DFT results

At the PBEsol on HSE06 geometries level, the complex formed by a F-on-O substitution and a F-on-O substitution (FO–FO) in ordered Hf0.5Zr0.5O2 in Pc (polar orthorhombic phase, Hf and Zr in alternate (001) planes, charge +1, spin 1/2, on the O site with 1 Hf and 2 Zr at a mean 2.11 Å and the O site with 2 Hf and 1 Zr at a mean 2.11 Å, about C1 symmetry, nucleus: F with 2 Zr at 2.18 to 2.30 Å, 1 Hf at 2.23 Å and 1 O at 2.47 Å, part of the defect, 2.18 Å from the atom with the most spin) (remark: this charge is never the stable one; in a test radical the isotropic part was over 25% off the all-electron value) shows an isotropic ¹⁹F hyperfine coupling a of -4.28 MHz and an axial ¹⁹F hyperfine coupling b (A∥ = a + 2b) of 9.46 MHz. At the DFT-HSE06 level, an O vacancy defect near the interface of an amorphous SiO2 film with a β-Ga2O3(-201) substrate (at a depth of 1.0 Å inside the β-Ga2O3, measured from interface 1) (remark: one site in one model; shallow levels aren't counted) shows a stable charge with the Fermi level at the VBM of β-Ga2O3 of 2 e and a stable charge with the Fermi level at the CBM of β-Ga2O3 of 0.00 e. At the rev-vdW-DF2 level, CH2OH* on Ir(211) at an acac precoverage of 1.6 nm⁻² (1.82 nm² cell, acac: acetylacetonate) (remark: this method missed its lab check on clean surfaces; an adsorbed state may be short-lived; the layer has a lower arrangement that the search missed; the search may have missed a lower arrangement of the layer; the clean surface's cell may differ in width) shows a change in adsorption energy from the clean surface (positive if weaker) of 0.05 eV. At the ωB97M-V//r2SCAN+rVV10 level, the reaction Sr* + 2 F* + SiBr4(g) → Sr vacancy + SrFBr(g) + SiFBr3(g) at a top Sr atom (originally bonded to 7 F) on SrF2(111) slab (1.29 nm² surface cell) (remark: r2SCAN+rVV10 missed its lab check on which materials etch) shows an overall reaction energy per atom removed of 5.84 eV. At the HSE06-D3//r2SCAN+rVV10 level, MoCl5 on GaN(0001) terminated by a 3:1 mix of OH and H2O on the top Ga atoms (coverage 0.95 per nm², reacted: split into MoOCl4 (with O from the surface, unbound) and Cl (on Ga), 1 Mo-Cl bond opened) (remark: not checked against measurements; the slab has an unscreened polarization field; the surface is metastable, as it has a lower form; other products may be lower) shows a reactive adsorption energy from the gas (negative if exothermic) of -2.67 eV. According to rev-vdW-DF2, CH3OH on Ru(10-15) + 2.4 Me-amd/nm² precoverage (1.69 nm² cell, Me-amd: N,N'-dimethylacetamidinate) (remark: this method missed its lab check on clean surfaces) has an adsorption energy (negative if bound) of -0.69 eV. According to harmonic transition-state theory on rev-vdW-DF2, surface decomposition of CO2* to CO* + O* on the Al termination of Ni2Al3(10-11) (remark: this method missed its lab check on barriers) has a log10 of the forward rate constant in s⁻¹ (200 °C) of 6.2, a log10 of the forward rate constant in s⁻¹ (300 °C) of 7.4, a log10 of the forward rate constant in s⁻¹ (400 °C) of 8.3, a log10 of the backward rate constant in s⁻¹ (300 °C, per site at unit coverages) of -1.1 and a log10 of the reaction probability per collision from the gas (300 °C) of 0.0. According to r2SCAN with HSE06 band edges, Re on Nb's site in ferroelectric LiNbO3 in R3c (with the pure elements as reservoirs) (remark: not checked against measurements) has a formation energy with Fermi level in mid gap of 3.58 eV and a most stable charge with Fermi level in mid gap of 2 e. According to DFT-PBEsol, randomly placed Cl atoms on Al sites in CuAl2 in I4/mcm (2.9 per 100 lattice sites, or 4% of the Al sites) (remark: many defects may have changed form on relaxing) has a typical distance from Cl to the nearest Cl of 5.47 Å, a typical distance from Cl to the nearest Cu of 2.76 Å, a typical distance from Cl to the nearest Al of 2.41 Å, a typical distance from Cu to the nearest Cu of 2.42 Å, a typical distance from Cu to the nearest Al of 2.51 Å and a typical distance from Al to the nearest Al of 2.71 Å. At the DFT-r2SCAN level, Rh2Si(100) surface in Pnma (Co2Si-type structure, axes b < a < c, 16.4 Å slab, relaxed in the 1×1 cell, cut between atomic planes 0.72 Å apart, with Rh outermost on both sides, on one of the slab's two faces, for the outermost Rh atom) shows an outward displacement from the bulk site (the lower of its 2 distinct values) of -0.28 Å, an outward displacement from the bulk site (the higher of its 2 distinct values) of -0.04 Å, a lateral displacement from the bulk site (the lower of its 2 distinct values) of 0.09 Å, a lateral displacement from the bulk site (the higher of its 2 distinct values) of 0.12 Å, a Bader charge (the lower of its 2 distinct values) of -0.63 e and a Bader charge (the higher of its 2 distinct values) of -0.43 e. At the PBEsol on HSE06 geometries level, the complex formed by an O-on-N substitution and a Ti-on-Al substitution (ON–TiAl) in 2H-AlN (charge -1, spin 3/2, about C1 symmetry, nucleus: Ti with 3 N at 2.06 to 2.21 Å and 1 O at 2.16 Å, part of the defect and with the most spin) (remark: not checked against measurements) shows a quadrupole coupling eQVzz/h of ⁴⁷Ti of -25.3 MHz. According to PBEsol on HSE06 geometries, the complex formed by a F-on-O substitution and a Nb-on-Hf substitution (FO–NbHf) in monoclinic HfO2 in P21/c (charge +1, spin 1/2, on the O site with 3 Hf at a mean 2.08 Å, about C1 symmetry, nucleus: Hf with 7 O at 2.03 to 2.28 Å, 3.35 Å from the atom with the most spin) has a net spin on the atom (in its Voronoi cell) of 0.002 electrons. According to rev-vdW-DF2//r2SCAN+rVV10, the reaction O(g) → O(surface) on O/GaAs(110) with 13.3 O atoms nm⁻² adsorbed on the originally clean surface (1.35 nm² surface cell) (remark: r2SCAN+rVV10 missed its lab check on metals; a rebuilt layer, which a real surface needn't reach) has a mean reaction energy (from zero up to this coverage) of -5.53 eV. According to HSE06 on r2SCAN geometries, an O atom (bonded to 2 In and 1 Ga; 3.47 Å from the defect) at interstitial H (charge +1; as a hydroxyl; nearest metals Ga at 2.4 Å, Zn at 2.5 Å, In at 2.9 Å, Zn at 3.0 Å and Ga at 3.3 Å) in a-InGaZnO4 model prepared by cooling at 3 K/ps (remark: such values missed their lab check; a learned potential made the glass) has a quadrupole coupling C_Q of ¹⁷O of 4.09 MHz. According to r2SCAN+rVV10 + harmonic transition-state theory on rescaled rev-vdW-DF2 geometries and vibrations, F diffusing inward at the Al-terminated γ-TiAl(110) surface (indices of the four-atom cell, the most weakly bound atom of an adsorbed layer of 4.4 F atoms/nm² (3 per cell), with the others left on the surface, from its most stable site on the surface to that up to 2.15 Å deep) (remark: not checked against measurements; the slab may have a lower magnetic state; the saddle leads to a state with another adatom moved) has a log10 of the rate constant in s⁻¹ (200 °C) of -14.8, a log10 of the rate constant in s⁻¹ (300 °C) of -10.0 and a log10 of the rate constant in s⁻¹ (400 °C) of -6.6. At the HSE06 on r2SCAN+rVV10 geometries level, Sc:Hf0.75Zr0.25O2 in the antipolar Pbca phase, 12.5 cation% Sc, with compensating V_O on 3.12% of O sites (fully relaxed, single Hf21Zr7Sc4O62 SQS) (remark: not checked against measurements) shows a highest filled level relative to the polar Pca21 phase's (aligned at the anions) of -0.08 eV and a lowest empty level relative to the polar Pca21 phase's (aligned at the anions) of -0.22 eV. According to DFT-HSE06, Al on Sc's site in cubic Sc2O3 in Ia-3 (on the Sc site with 6 O neighbours at a mean 2.12 Å, net spin 1 μB at charge +1 and 0 μB at charge 0, in a metastable form at charge 0) has a transition level above valence band (+1/0) of 0.73 eV and a transition level below conduction band (+1/0) of 4.98 eV. According to r2SCAN+rVV10, a single Re adatom on monolayer 1T-HfS2 (unreacted with the surface) (remark: this method missed its lab check) has a binding energy against the free atom (positive if bound) of 3.85 eV. According to r2SCAN+rVV10, a single W adatom on Al(111) under 3% of biaxial compression (remark: a lower site may have been missed) has a distance to the nearest Al atom (at the easiest hop's saddle) of 2.42 Å, a height above the clean surface's outermost atom (at the easiest hop's saddle) of 1.74 Å and a magnitude of its Hirshfeld spin moment (at the easiest hop's saddle) of 1.94 μB. At the r2SCAN+rVV10//rev-vdW-DF2 level, the reaction CoCl2* + H* → CoCl* + HCl* on Co/Si-terminated CoSi(100) precovered with 15.4 H per nm² (1.17 nm² cell) (remark: this method puts whole depositions too far uphill; the energy of spin polarization is rev-vdW-DF2's; the program warned about an electronic state; the slab's lower magnetic state isn't used) shows a reaction energy (each species adsorbed separately) of 0.81 eV. At the r2SCAN+rVV10 level, the band of the scissor of NH2 bonded to Si (mixed with the scissor of NH2 bonded to Hf; scissor of NH2 bonded to Hf and Si; 4 modes per cell) at the reacting site after the step N-HfCl(NH2)2* + NH3 → N-Hf(NH2)3* + HCl (earlier: HfCl4 binds at N-H and loses Cl as HCl, then NH3 replaces the grafted group's Cl with NH2, releasing HCl (twice)) on NH2/NH-terminated β-Si3N4(0001) (6.0 NH2 nm⁻², 6.0 NH nm⁻²) (cell area 1.5 nm²) (remark: the product may have lower forms) shows a share of the named motion in the band of 61 %. According to LAK on r2SCAN geometries, an O atom (neighbours Zn at 1.94 Å (which has 4 O), In at 2.13 Å (4 O), In at 2.13 Å (5 O); 3.48 Å from the defect) at an O vacancy holding one H (charge 0; as H on metal; the missing O was bonded to 2 In and 1 Zn; nearest metals In at 1.9 Å, Zn at 2.0 Å, In at 2.5 Å, Ga at 3.3 Å and In at 3.5 Å) in amorphous indium gallium zinc oxide with an atomic ratio of In:Ga:Zn = 3:1:1 (remark: a learned potential made the glass; it may ionize in a larger cell; this form is never the stable one in HSE06) has a net s spin on the atom (in its PAW sphere) of 0.003 electrons and a net p spin on the atom (in its PAW sphere) of 0.036 electrons. At the HISS level, a Si dangling bond (backed by three Si) near the interface of SiO2 on Si0.75Ge0.25(001) strained to Si (0.8 Å into the Si0.75Ge0.25 from interface 2, total charge +1, reaction: Si-H → H in one of that atom's back bonds) (remark: one path at one site in one model; the products have a lower arrangement; the same calculation in HSE06 missed its lab check) shows an energy of the final state relative to the neutral passivated site alone and a hole at the valence edge of Si0.75Ge0.25 of 1.56 eV. At the PBE0-D3(BJ) on r2SCAN+rVV10 geometries level, the reaction Si-Si + NH3 → Si-NH2 + H-Si of one molecule with one Si-Si bond in x = 1.75 composition of a-SiOₓ modeled by Si40O70 (one typical site, d(Si–Si) = 2.32 Å, attacked Si bound to 3 O + 1 Si, leaving Si to 2 O + 2 Si, ∠(attacked–leaving–neighbor) = 106°, 106°, 117°) (remark: barely checked against measurements; the glass is a bond-switching model; other bonds change too; probably about 0.2 eV too low, to judge by coupled cluster on molecules; includes the molecule's move from another atom, where it may react more easily; the search may have missed a lower form) shows an activation barrier (from the molecule's lowest state beside the bond) of 3.04 eV. At the HSE06 on r2SCAN geometries level, a Ga atom (bonded to 4 O at 1.82 to 1.86 Å) in non-crystalline Ga2O3 (defect-free, melt-quenched sample 7) (remark: such values missed their lab check; a learned potential made the glass; the sign means little, as η is near 1) shows a quadrupole coupling C_Q of ⁷¹Ga of 11.3 MHz. At the DD-PBE0 on HSE06 geometries level, Si on Al's site next to interstitial O in α-Al2O3 in R-3c (charge 0, spin 1/2, about C1 symmetry, nucleus: Al with 7 O at 1.87 to 2.15 Å, 1.87 Å from the atom with the most spin) (remark: this charge is never the stable one; the isotropic part lacks core polarization) shows an isotropic ²⁷Al hyperfine coupling a of -33.9 MHz and an axial ²⁷Al hyperfine coupling b (A∥ = a + 2b) of 0.89 MHz. According to DD-r2SCAN + one-dimensional multiphonon theory with HSE06 coupling, Au on Ti's site in rutile TiO2 in P42/mnm (net spin 0 μB at charge -1 and 1 μB at charge -2) (remark: depends on the cell's size; a lower state was found; from an extrapolated curve; such values missed their lab check badly, and real capture can be far faster) has a direct multiphonon capture cross-section at 300 K (electron capture at charge -1) of 9.7e-15 cm². At the r2SCAN+rVV10 level, the reaction O-H* + O-Ge(OH)3* → (O)2Ge(OH)2* + H2O (condensation; following O-H* + GeCl4 → O-GeCl3* + HCl and then O-GeCl3* + H2O → O-GeCl2(OH)* + HCl and then O-GeCl2(OH)* + H2O → O-GeCl(OH)2* + HCl and then O-GeCl(OH)2* + H2O → O-Ge(OH)3* + HCl; the grafted Ge is bonded to one O of the surface) on amorphous SiO2 surface with 4.1 OH groups per square nanometer (1.45 nm² supercell) (remark: one patch of a glass that a learned potential made) shows a length of the new Ge-O bond in the product of 1.74 Å. According to r2SCAN with a full core hole, an O atom (neighbours Ga at 1.84 Å (which has 4 O), Ga at 1.86 Å (4 O), Ga at 2.16 Å (5 O), Zn at 2.29 Å (5 O)) in amorphous gallium-zinc oxide (5:1 Ga:Zn) (no defects, quench #2, broadening = 1 eV, energy calibrated to expt. ZnO peak) (remark: such values missed their lab check; a learned potential made the glass) has an onset of the O K-edge absorption (where the cross-section reaches 0.25 Mb) of 532.91 eV, a centroid of the O K-edge absorption (over 528 to 548 eV) of 538.53 eV, a peak energy of the O K-edge absorption (1st of 2 peaks) of 534.8 eV and a peak energy of the O K-edge absorption (2nd of 2 peaks) of 541.3 eV. According to RPBE//rev-vdW-DF2, MoCl5 adsorbed on the Cl-precovered (4.8 nm⁻²), Si-terminated (112) surface of tetragonal MoSi2 (surface cell area 1.24 nm²) (remark: the same calculation in rev-vdW-DF2 missed its lab check on clean surfaces; the surface itself rearranges; the layer rearranges into a higher form than its reference, and a lower one may exist; it may split as it lands; an adsorbed state may be short-lived) has a change in adsorption energy from the clean surface (positive if weaker) of 3.53 eV. According to DFT-r2SCAN, an O atom (bonded to 3 In; 3.83 Å from the defect) at an O vacancy holding two H (charge 0; as two H on metals; the missing O was bonded to 2 In and 1 Zn; nearest metals Zn at 1.9 Å, In at 2.2 Å, In at 2.4 Å, Zn at 3.2 Å and In at 3.4 Å) in amorphous indium-zinc oxide (5:1 In:Zn) (remark: such values missed their lab check; a learned potential made the glass; the structure isn't a minimum in HSE06) has a quadrupole coupling C_Q of ¹⁷O of 4.98 MHz and a field-gradient asymmetry η of 0.41. At the LAK on r2SCAN geometries level, cubic SrTiO3 (Pm-3m) doped with Cl on 4.17% of the O sites (2.1×10²¹ cm⁻³) (neutral dopants in a periodic supercell, undoped r2SCAN lattice parameters, without SOC) (remark: not checked against measurements; forms that distort the whole host were lower) shows a dopant scattering potential for electrons (rms matrix element times cell volume, between states 0.80 Å⁻¹ apart and 0.09 eV from the band edge) of 32 eV Å³.